When the magnesium cadmium selenide MgCd2Se3 (P3m1) is calculated with DFT (r2SCAN), the formation energy is -0.99 eV per atom.
We ran SG4 on the potassium indium gallium hydride K2InGaH4 (Amm2) and found that its formation energy is -0.12 eV per atom.
We ran PET-OMAD-S (machine-learned potential) on BeMgPH (P3m1) and found that its formation energy is -0.35 eV per atom.
We ran DFT (r2SCAN) on NiGaAs (P4/nmm) and found that its formation energy is -0.17 eV per atom.
When intermetallic NbW3Al4 (Pm) is calculated with hybrid DFT (HSE06), the formation energy is -0.06 eV per atom.
We ran MACE-MPA-0 (machine-learned potential) on Li2PbGeTe2SSe (Cm) and found that its formation energy is -0.62 eV per atom.
We ran r2SCAN+rVV10 on intermetallic SrCuZnGa (R3m) (remark: doubtful: it includes the strain energy of another functional's geometry) and found that its formation energy is -0.28 eV per atom.
When the lanthanum gold sulfide LaAuS2 (Pnnm) is calculated with DFT-PBEsol, the formation energy is -1.39 eV per atom.
When the potassium zirconium oxide KZrO3 (C2/m) is calculated with SevenNet-0 (machine-learned potential), the formation energy is -2.47 eV per atom.
We ran DFT-PBEsol on Sc6As2PSb3 (C2/m) and found that its formation energy is -1.21 eV per atom.
We ran DFT-PBEsol on Zn3Be3S4Te2 (P3m1) and found that its formation energy is -0.68 eV per atom.
When In2MgSe2Te2 (P1) is calculated with DFT-PBEsol, the formation energy is -0.57 eV per atom.
We ran PET-OMAD-S (machine-learned potential) on Hf2Mo (I4/mmm) and found that its formation energy is -0.01 eV per atom.
We ran DFT (r2SCAN) on HfZrTi2Ge2Si6 (C2) and found that its formation energy is -0.46 eV per atom.
We ran DFT-PBEsol on Au2BaSiO3Se (P1) and found that its formation energy is -1.48 eV per atom.
We ran SG4 on intermetallic Ta2Nb2Pt (Cm) and found that its formation energy is -0.22 eV per atom.
In experiments on In2S3 (I41/amd), the formation enthalpy is -355.6 kJ/mol (298 K). We ran DFT-PBEsol on indium sulfide (R-3c) and found that its formation energy is -0.59 eV per atom.
When Cu2ZnCl4 (P-42m) is calculated with DFT-PBEsol, the formation energy is -0.75 eV per atom.
We ran DFT-PBEsol on BaRbBO3 (C2/m) and found that its formation energy is -2.47 eV per atom.
When the cesium sodium selenide CsNaSe (P4/nmm) is calculated with DFT (r2SCAN), the formation energy is -1.32 eV per atom.
When intermetallic Mg2CuSn (P4/mmm) is calculated with DFT-PBEsol, the formation energy is -0.09 eV per atom.
We ran RPA@r2SCAN on the silver tin antimonide AgSnSb (F-43m) and found that its formation energy is 0.13 eV per atom.
We ran PET-OMAD-S (machine-learned potential) on CaMg3Si2 (Pn-3m) and found that its formation energy is -0.19 eV per atom.
When the calcium palladium germanide CaPdGe (P6_3/mmc) is calculated with hybrid DFT (HSE06) (remark: doubtful: it includes the strain energy of another functional's geometry), the formation energy is -0.77 eV per atom.
We ran revTPSS on TaTi2Ru3 (P4/mmm) (remark: doubtful: it includes the strain energy of another functional's geometry) and found that its formation energy is -0.63 eV per atom.
We ran PET-OMAD-S (machine-learned potential) on Ti3Mo2Si3C8 (P3m1) and found that its formation energy is 0.09 eV per atom.
When intermetallic InAg2Bi (Pmmn) is calculated with DFT-PBEsol, the formation energy is 0.05 eV per atom.
When Be2Si2P3Sb (C2) is calculated with MACE-MPA-0 (machine-learned potential), the formation energy is -0.22 eV per atom.
We ran DFT (r2SCAN) on the lithium sodium niobium selenide LiNaNb2Se6 (Pmm2) and found that its formation energy is -0.81 eV per atom.
We ran revTPSS on the magnesium silver aluminum germanide Mg3AgAl3Ge2 (P-62m) and found that its formation energy is -0.17 eV per atom.
When indium sulfide bromide (P3m1) is calculated with r2SCAN+D3(BJ), the formation energy is -1.01 eV per atom.
We ran PET-OMat-S+D3(BJ) (machine-learned potential) on BiAsTe3 (Cm) and found that its formation energy is -0.08 eV per atom.